Calculations on a Cᵢ center in cubic diamond (C) (charge -2, Cs symmetry) with RPBE at r²SCAN's lattice (remark: the structure may be metastable in r2SCAN) yield a smallest bond length r(C–C) in the defect center of 1.338 Å.
With RPBE at r²SCAN's lattice, we obtain for the As_Si-Cᵢ complex in 4H-SiC (4H polytype, charge 0, Cs symmetry) a C-C bond distance at the defect site of 1.406 Å.
Calculations on the C_P-C_P complex in InP (charge +2, Cs symmetry) with HSE06 at r²SCAN's lattice yield a carbon–carbon bond distance in the defect centre (cell of 64 sites, Brillouin zone sampled at one point) of 1.256 Å.